Simulation summary

MnNi3Ga (C2/c), (100) surface | r²SCAN | E_surf: 1.75 J/m2
(101)-oriented Pt2NiGe surface (#69), nonmagnetic calculation | r²SCAN | E_surf: 1.67 J/m2
(001)-oriented Bi3TaO7 surface (#20) | r²SCAN | E_surf: 0.58 J/m2
Hf3ZrC2 (R-3m), (0001) surface | r²SCAN | E_surf: 1.79 J/m2
(106)-oriented Sr2Cr3As2O2 surface (#139) | r²SCAN+rVV10 (remark: perhaps lowered by a distortion) | E_surf: 1.30 J/m2
(111)-oriented Cu2Ge3O8 surface (#12) | r²SCAN+U | E_surf: 0.84 J/m2
(013)-oriented Ta3Fe3AlSi5 surface (#71) | r²SCAN | E_surf: 2.25 J/m2
(112)-oriented TlCu15Zn8Ge8S32 surface (#81) | r²SCAN (remark: may be polar) | E_surf: 0.50 J/m2